DFT results

* InBi [P4/nmm]: DFT-PBEsol (remark: doubtful) mean density of states in a window of roughly ±0.2 eV centred on EF 0.278 states/eV per atom
* SnSiO4 [P321]: DFT (r2SCAN) electron effective mass 0.53 mₑ
* rock-salt LaTe [Fm3̄m], Br(Te), 1 out of 16: AM05 (remark: doubtful: it includes the strain energy of another functional's geometry) substitution energy E_sub 0.24 eV
* antifluorite Li₂S(111) surface, 9.9 Å slab: HSE06@PBE computed direct gap Eg,dir 4.385 eV